1. Sr(OH)2 (P63mc): r²SCAN+rVV10 calculated density 3.61 g/cm³, energy relative to the most stable decomposition products 123 meV/atom, atomisation energy per atom 4.35 eV atom⁻¹
2. MgBa₂As₂O₆ (R3̄m): r²SCAN+rVV10 volume 15.0 A^3/atom
3. NiAg₃Cl₈ (P3̄): r²SCAN+U calculated minimum direct energy gap 0.50 eV
4. AlNa₃P₂ (Ibam): vdW-DF3-opt2 calculated density 1.97 g/cm³ [experimental value: density = 1.94 g/cm³ (orthorhombic, X-ray density)]